Computed values

Formula  System  Functional  Remark  Result
Cl-terminated monoclinic HfO$_2$($\bar{1}$11) (2.3 terminal and 6.9 bridging Cl nm⁻²)  reaction Cl* + Hf(MeCp)2Me(OMe) → OMe* + Hf(MeCp)2MeCl (Hf(MeCp)2Me(OMe) = methoxo(methyl)bis(methylcyclopentadienyl)hafnium), 1.31 nm² slab cell, gas phase at 10 Pa  transition-state theory on ωB97M-V//r²SCAN+rVV10  r2SCAN+rVV10 missed its lab check on sticking probabilities; includes the strain of a crowded layer; with estimated vibrations  decadic logarithm of the rate coefficient in s⁻¹ for reaction out of the adsorbed state at 250 °C -7.3
H-terminated Ge(100)-(2×1), one H per surface dimer atom  reaction Ge-H* + SiCl4 → Ge-SiCl3* + HCl, 1.28 nm² slab cell, gas phase at 10 Pa  transition-state theory on optB88-vdW//r²SCAN+rVV10  r2SCAN+rVV10 missed its lab check on sticking probabilities; with estimated vibrations  decadic logarithm of the rate coefficient in s⁻¹ for reaction out of the adsorbed state at 250 °C -2.7
Si$_{0.5}$Ge$_{0.5}$(100)-2×1 surface with one hydrogen atom bonded to each end of every dimer  reaction Ge-H* + Si3H8 → Ge-SiH3* + SiH3(SiH3), 1.22 nm² slab cell, gas phase at 10 Pa  transition-state theory on optB88-vdW//r²SCAN+rVV10  r2SCAN+rVV10 missed its lab check on sticking probabilities; one random arrangement of the alloy; with estimated vibrations  decadic logarithm of the rate coefficient in s⁻¹ for reaction out of the adsorbed state at 250 °C -8.2
TiN (100), bare  reaction [C5H7O2]* + RuCpEt(CO)2 → Et* + [C5H7O2]Ru(C5H5)(CO)2* (RuCpEt(CO)2 = dicarbonyl(cyclopentadienyl)(ethyl)ruthenium) at a full inhibitor layer of acetylacetone (enol) (bound by Hacac → C5H7O2* + ½ H2; 3.4 per nm²), 1.78 nm² slab cell, gas phase at 10 Pa  transition-state theory on rev-vdW-DF2//r²SCAN+rVV10  not checked against measurements; from a constrained structure, not a true saddle; its electronic state is in doubt; with estimated vibrations  decadic logarithm of the rate coefficient in s⁻¹ for reaction out of the adsorbed state at 250 °C -35.1
distorted cubic TaN(100), bare  reaction [C4H12NSi]* + Hf(NMe2)4 → NMe2* + [C4H12NSi]Hf(NMe2)3* (Hf(NMe2)4 = tetrakis(dimethylamido)hafnium) at a full inhibitor layer of bis(dimethylamino)dimethylsilane (bound by SiMe2(NMe2)2 → SiC4H12N* + C2H6N*; 1.3 per nm²), 1.54 nm² slab cell, gas phase at 10 Pa  transition-state theory on rev-vdW-DF2//r²SCAN+rVV10  not checked against measurements; from a constrained structure, not a true saddle; its electronic state is in doubt; the ideal slab's distortion is peculiar to this cell; with estimated vibrations  decadic logarithm of the rate coefficient in s⁻¹ for reaction out of the adsorbed state at 250 °C -25.9
α-cristobalite SiO2(101) with 4.9 single silanols per nm²  reaction O-[C3H9Si]* + HfCl4 → O-HfCl3* + [C3H9Si]Cl at a full inhibitor layer of (dimethylamino)trimethylsilane (bound by SiMe3(NMe2) + H* → SiC3H9* + C2H7N; 2.5 per nm²), less one molecule per cell,, 1.63 nm² cell, gas at 10 Pa  transition-state theory on ωB97M-V//r²SCAN+rVV10  not checked against measurements; with estimated vibrations  decadic logarithm of the rate coefficient in s⁻¹ for reaction out of the adsorbed state at 250 °C -6.6
bare Cu(111)  reaction Ru(chd)(CO)3 → RuC8H7O2* + H* + CO* (in which further bonds part too; Ru(chd)(CO)3 = tricarbonyl(1,3-cyclohexadiene)ruthenium), 0.88 nm² cell, gas at 10 Pa  transition-state theory on rev-vdW-DF2//r²SCAN+rVV10  this method missed its lab check on sticking probabilities; a lower, reacted state exists  decadic logarithm of the rate coefficient in s⁻¹ for reaction out of the adsorbed state at 250 °C 2.8
native oxide of Co metal (wurtzite CoO(0001) model, 5.7 bridging OH groups per nm²)  reaction O-H* + Hf(NMe2)4 → O-Hf(NMe2)3* + HNMe2 (Hf(NMe2)4 = tetrakis(dimethylamido)hafnium) at a full inhibitor layer of butylphosphonic acid (bound by BuPO3H2 → PC4H10O3* + H*; 2.8 per nm²), 1.40 nm² slab cell, gas phase at 10 Pa  transition-state theory on optB88-vdW//r²SCAN+rVV10  not checked against measurements; a surface atom is drawn up, over an unknown barrier; an unconfirmed saddle; other bonds change too; the true top may be higher; this method nearly closes the oxide's gap; with estimated vibrations  decadic logarithm of the rate coefficient in s⁻¹ for reaction out of the adsorbed state at 250 °C 11.2
bare Ru(0001) slab  reaction Ru(acac)3 → Ru(acac)2* + acac* (Ru(acac)3 = tris(acetylacetonato)ruthenium) at a full inhibitor layer of bis(dimethylamino)dimethylsilane (bound by SiMe2(NMe2)2 → SiC6H17N2* + ½ H2; 1.9 per nm²), less one molecule per cell,, 1.57 nm² slab cell, gas phase at 10 Pa  transition-state theory on optB88-vdW//r²SCAN+rVV10  not checked against measurements; from a constrained structure, not a true saddle; the top may be a constrained point on the way into the layer; with estimated vibrations  decadic logarithm of the rate coefficient in s⁻¹ for reaction out of the adsorbed state at 250 °C -6.6
bare W(110)  reaction HfCp2Cl2 → Hf(C5H5)2Cl* + Cl* (HfCp2Cl2 = dichlorobis(cyclopentadienyl)hafnium) at a full inhibitor layer of butanethiol (bound by BuSH → C4H9S* + ½ H2; 6.1 per nm²), 1.48 nm² cell, gas at 10 Pa  transition-state theory on rev-vdW-DF2//r²SCAN+rVV10  not checked against measurements; a structure isn't fully relaxed; a surface atom is drawn up, over an unknown barrier; from a constrained structure, not a true saddle; its electronic state is in doubt; with estimated vibrations  decadic logarithm of the rate coefficient in s⁻¹ for reaction out of the adsorbed state at 250 °C -62.0
H-terminated Si(100)-(2×1), one H per surface dimer atom  reaction Mo(NtBu)2(NMe2)2 → MoC12H30N4(H)* (in which the surface's Si-H bond parts, with what it took from the surface in brackets; Mo(NtBu)2(NMe2)2 = bis(tert-butylimido)bis(dimethylamido)molybdenum), 2.36 nm² slab cell, gas phase at 10 Pa  transition-state theory on HSE06-D3(BJ)//r²SCAN+rVV10  r2SCAN+rVV10 missed its lab check on sticking probabilities; from a constrained structure, not a true saddle; with estimated vibrations  decadic logarithm of the rate coefficient in s⁻¹ for reaction out of the adsorbed state at 250 °C 10.4
amorphous Si2N2O with 1.7 NH2, 3.4 OH and 3.4 NH per nm²  reaction O-H* + Ru(dmbd)(CO)3 → O-Ru(CO)3(dmbd·H)* (Ru(dmbd)(CO)3 = tricarbonyl(2,3-dimethylbutadiene)ruthenium), 1.18 nm² cell, gas at 10 Pa  transition-state theory on optB88-vdW//r²SCAN+rVV10  r2SCAN+rVV10 missed its lab check on sticking probabilities; its edge-sharing tetrahedra may be unusually reactive; one patch of a glass that a learned potential made; the slab has a lower form; with estimated vibrations  decadic logarithm of the rate coefficient in s⁻¹ for reaction out of the adsorbed state at 250 °C -6.6
amorphous WO$_3$ with an OH density of 4.1 nm⁻², as a model of native W oxide  reaction C6H11* + H2O → C6H12O + H* at a full inhibitor layer of 3-hexyne (bound by hexyne + H* → C6H11*; 2.7 per nm²), 1.46 nm² slab cell, gas phase at 10 Pa  transition-state theory on HSE06-D3(BJ)//r²SCAN+rVV10  r2SCAN+rVV10 missed its lab check on layers' densities and losses; an approximate top, which may be no true saddle; one patch of a glass that a learned potential made; with estimated vibrations  decadic logarithm of the rate coefficient in s⁻¹ for reaction out of the adsorbed state at 250 °C -10.2
amorphous Si3N4 with 4.3 NH2 and 4.3 NH per nm²  reaction Mo(C6H6)2 → Mo(C6H6)* + C6H6 at a full inhibitor layer of acetylacetone (enol) (bound by Hacac + NH2* → C5H7O2* + NH3; 3.4 per nm²), less one molecule per cell,, 1.16 nm² cell, gas at 10 Pa  transition-state theory on optB88-vdW//r²SCAN+rVV10  not checked against measurements; an unconfirmed saddle; an upper limit; its edge-sharing tetrahedra may be unusually reactive; one patch of a glass that a learned potential made; the slab has a lower form; with estimated vibrations  decadic logarithm of the rate coefficient in s⁻¹ for reaction out of the adsorbed state at 250 °C -9.5
amorphous MoO$_3$ slab with a surface OH density of 4.1 per nm², modeling the native oxide on molybdenum  reaction Mo(PhEt)2 → C16H19Mo* + H* (by C-H scission; Mo(PhEt)2 = bis(ethylbenzene)molybdenum), 1.46 nm² slab cell, gas phase at 10 Pa  transition-state theory on rev-vdW-DF2//r²SCAN+rVV10  this method missed its lab check on sticking probabilities; a higher saddle may lie on the way; a lower path may exist; one patch of a glass that a learned potential made; with estimated vibrations  decadic logarithm of the rate coefficient in s⁻¹ for reaction out of the adsorbed state at 250 °C -11.4
bare Mo(110) slab  reaction [C3H4F3S]* + MoO2Cl2 → Cl* + [C3H4F3S]MoO2Cl* at a full inhibitor layer of CF3C2H4SH (bound by CF3C2H4SH → C3H4SF3* + ½ H2; 5.9 per nm²), less one molecule per cell,, 1.54 nm² slab cell, gas phase at 10 Pa  transition-state theory on optB88-vdW//r²SCAN+rVV10  not checked against measurements; from a constrained structure, not a true saddle; the reference layer relaxed to a lower form; the top may be a constrained point on the way into the layer; with estimated vibrations  decadic logarithm of the rate coefficient in s⁻¹ for reaction out of the adsorbed state at 400 °C 2.6